First-principles data

When Rb4U3S10 (Cmmm) is calculated with r2SCAN+rVV10, the cohesive energy is 4.63 eV/atom and the density is 4.60 g/cm³.
We ran HSE06 with spin–orbit coupling on electrons in ordered CdSn0.5Si0.5As2 (I-42m, no. 121) and found that its Seebeck coefficient at 300 K (doping 1e+18 per cm³) is -105 μV/K, its Seebeck coefficient at 300 K (doping 1e+19 per cm³) is -85 μV/K and its Seebeck coefficient at 300 K (doping 1e+20 per cm³) is -47 μV/K.
We ran r2SCAN with spin–orbit coupling on YFe2Ga2B (P4/mmm, no. 123) and found that its orbital moments (spins along c, Fe) is 0.037 μB and its orbital moments (spins along [110], Fe) is 0.050 μB.
We ran DFT (r2SCAN) on Ag2Al2SnS6 (C2/m, no. 12) (at 300 K) and found that its frequency below which heat is carried (50%) is 72 cm-1 and its frequency below which heat is carried (90%) is 179 cm-1.